Simulation summary

Compound  Case  Theory  Remark  Result
slab model of the orthorhombic Pbcn HfO₂ (100) surface (free-standing, 6 cation layers)  indexed with a = 4.9 Å, b = 5.7 Å, c = 5.2 Å, coverage of 2 H₂O per 30 Å² on each surface  r2SCAN on r2SCAN+rVV10 geometries  not checked against measurements  energy with respect to the bulk monoclinic (P21/c) phase and isolated H₂O at 0 K 68.0 meV per cation; total energy of the corresponding bulk phase relative to the bulk m-phase (P21/c) 92.7 meV per cation
a free-standing (110) film of 6 cation layers cut from tetragonal (P42/nmc) Hf0.5Zr0.5O2  indexed on a 3.6 × 3.6 × 5.2 Å cell, Hf and Zr in alternate planes, with 2 H2O taken up on each face per 26 Å² cell  LDA on r2SCAN+rVV10 geometries  not checked against measurements; it may have no barrier to the lower form; only metastable  energy with respect to the bulk monoclinic (P21/c) phase and isolated H₂O at 0 K -94.0 meV per cation
a free-standing (111) film of 5 cation layers cut from non-polar orthorhombic (Pbcn) ZrO2  indexed on a 5.0 × 5.6 × 5.2 Å cell, with 2 H2O taken up on each face per 48 Å² cell  PBEsol on r2SCAN+rVV10 geometries  not checked against measurements; the Pbcn crystal isn't quite a minimum; it may have no barrier to the lower form; only metastable  energy with respect to the bulk monoclinic (P21/c) phase and isolated H₂O at 0 K 206.6 meV per cation